First-principles data

cubic zinc-blende AlN with 12.5% of the cations substituted by Mg and 12.5% by Zr, 0 GPa, Al36Mg6Zr6N48 quasirandom supercell, single configuration | LDA (remark: not checked against measurements) | energy relative to the wurtzite phase: 113.3 meV per formula unit
layered hexagonal GaN alloyed with Mg and Sn (25% and 25% of the cation sublattice, respectively), flat layers imposed, 0 GPa, Ga24Mg12Sn12N48 quasirandom supercell, single configuration | r2SCAN (remark: not checked against measurements) | energy relative to the wurtzite phase: 290.5 meV per formula unit
Mg+Ta co-substituted rocksalt GaN (cation-site fractions: 16.7% Mg, 8.33% Ta), 0 GPa, Ga36Mg8Ta4N48 quasirandom supercell, single configuration | HSE06 on r²SCAN+rVV10 geometries (remark: the same calculation in r2SCAN+rVV10 missed its lab check) | energy relative to the wurtzite phase: 596.6 meV per formula unit
cubic zinc-blende AlN with 6.25% of the cations substituted by Mg and 2.08% by Mo, 0 GPa, Al44Mg3MoN48 quasirandom supercell, single configuration | LDA (remark: not checked against measurements) | energy relative to the wurtzite phase: 37.6 meV per formula unit